DFT results

In experiments on unstrained Ta2O5 (phase not stated), the density is 8.2 g/cm³ (given as specific gravity). r²SCAN predicts that tantalum pentoxide (Ta2O5) (C2/m, monoclinic) (-2.4% uniaxial deformation along [100]) has a cell parameter a of 8.242 Å, a b of 6.897 Å, a c of 5.323 Å, a density ρ of 6.158 g cm⁻³, a mean nearest-neighbour distance of 1.870 Å and a smallest first-neighbour distance of tantalum of 1.843 Å.

r²SCAN predicts that Ga7N5P2 (I-4m2, tetragonal) has a cell parameter a of 3.396 Å, a c of 33.05 Å, a density ρ of 5.405 g cm⁻³, a mean nearest-neighbour distance of 2.036 Å, a smallest first-neighbour distance of phosphorus of 2.262 Å and a distance from P to its farthest first-shell neighbor of 2.262 Å.

HISS predicts that CaMg6Lu (P-6m2, hexagonal) has a mean density of states in a window of roughly ±0.2 eV centred on EF of 0.597 states/eV per atom.

PET-OMat-S (machine-learned potential) gives Cs2Au2HfSe4 (C222, orthorhombic) (in the Cs2Ag2HfSe4 lattice) a bulk modulus B of 18 GPa.

PBEsol+DMFT predicts that MgZrIrCo (P4/nmm, tetragonal) has a highest long-lived on-site d-electron moment in the paramagnetic (PM) phase of 0.447 μB, a max. d-shell μ_inst of 1.455 μB and a quasiparticle mass renormalization of 1.828.

r²SCAN gives orthorhombic tantalum(V) nitride ((100) in-plane biaxial strain of +1%, no out-of-plane cell relaxation) a strain energy of 4.096 meV/atom and a mean biaxial stress (tension positive) of 5.384 GPa.

r²SCAN gives HfPdFeGa (F-43m) (remark: not the ground state) a single-crystal elastic constant C12 of 120.7 GPa, a single-crystal elastic constant C44 of 68.20 GPa, a maximum site-projected spin moment of 1.717 μB, a Hill-averaged Poisson ratio of 0.336, an isotropic aggregate VP of 4.396 km s⁻¹ and a polycrystalline shear wave velocity of 2.184 km s⁻¹.

HSE06 gives Na3AuTe2 (I4_132, cubic) a cell parameter a of 11.41 Å, a density ρ of 4.661 g cm⁻³, a mean nearest-neighbour distance of 2.896 Å, a smallest first-neighbour distance of sodium of 3.187 Å and a distance from Na to its farthest first-shell neighbor of 3.545 Å.

PBEsol+SOC predicts that Mn2InGa (P4/mmm, tetragonal) has a calculated energy band gap of 0.00 eV.

PBEsol predicts that Ti3Ru2Fe (P4/mmm, tetragonal) (under 3 GPa pressure) has a mean density of states in a window of roughly ±0.2 eV centred on EF of 0.323 states/eV per atom.

PBEsol predicts that Ba2RuCoO6 (Fm-3m, cubic) has a cell parameter a of 7.924 Å, a density ρ of 7.084 g cm⁻³ and a mean nearest-neighbour distance of 2.126 Å.

LDA gives SrCo2GeP (Cm, monoclinic) (remark: doubtful: it includes the strain energy of another functional's geometry) a total energy with respect to the I4mm-ordered phase of -1.465 meV/atom.

Measurements on unstrained ZnS (4H, P63mc) find a band gap of 3.85 eV. PBE0 gives 4H-ZnS (P63mc) (+3.6% shear strain between [0001] and [1-100]) a calculated energy band gap of 3.88 eV.

HSE06@PBE gives La2AlLuO6 (Pm) (-1% uniaxial strain along [001]) a calculated energy band gap of 5.00 eV.

PBEsol gives La2CdO4 (Cmce, orthorhombic) (in the La2CuO4 lattice) (remark: doubtful) a calculated energy band gap of 0.92 eV.

GW (G0W0 from HSE06) predicts that NaScS2 (R-3m, rhombohedral) (-3% uniaxial deformation along [11-20]) has a calculated direct band gap of 4.492 eV.

In experiments on Kr (solid, Fm-3m) at ambient pressure, the electron mass is 0.5 m_e (from Wannier series of methyl iodide impurity, impurity absorption spectra). HSE06+D3 gives krypton (Kr) (Fm-3m, cubic) (under 4.5 GPa pressure) an average electron effective mass of 0.37 m_0.

PBEsol predicts that WFeNi6 (P4/mmm, tetragonal) (under 7.5 GPa pressure) has a cell parameter a of 3.517 Å, a c of 6.982 Å, a density ρ of 11.38 g cm⁻³, a mean nearest-neighbour distance of 2.465 Å, a smallest first-neighbour distance of nickel of 2.458 Å and a distance from Ni to its farthest first-shell neighbor of 2.498 Å.

Experimentally, unstrained Si (adamantine, Fd-3m) has a band gap of 1.12 eV (300 K). GW (G0W0 from PBE) gives silicon (Si) (C2/m, monoclinic) ((010) in-plane biaxial strain of +3.6%, no out-of-plane cell relaxation) a calculated energy band gap of 1.13 eV.

r²SCAN predicts that Sn3Sc2Se6 (P-31m, trigonal) has an average electron effective mass of 0.43 m_0.

r²SCAN predicts that HfSn2SiO8 (Pmmn) has a lowest photon energy hν with α ≥ 10 μm⁻¹ of 4.965 eV, an optical reflectivity at a wavelength of 589 nm of 11.39 %, a RI at 589 nm of 2.019, an Im(ñ) at 589 nm of 0.000, a RI at 193 nm of 2.490 and an Im(ñ) at 193 nm of 0.540.

HSE06 gives ZrCuAl (Imma, orthorhombic) a mean density of states in a window of roughly ±0.2 eV centred on EF of 0.402 states/eV per atom, a spin polarization near the Fermi level of -2.41 % and a maximum site-projected spin moment of 0.787 μB.

r²SCAN gives Sn5S2Se2Te (R3m) a calculated direct band gap of 0.288 eV.

PBEsol predicts that CoB2SnO6 (R-3, rhombohedral) has a maximum site-projected spin moment of 2.605 μB.